{"compound": "tetragonal B2AsSb", "space_group": "P-4m2, tetragonal", "method": "GGA-PBEsol", "lattice constant a [Å]": 3.535, "lattice constant c [Å]": 5.023, "density [g/cm³]": 5.775, "mean distance to the nearest neighbour [Å]": 2.141, "mean distance from As to its 4 nearest neighbours [Å]": 2.112}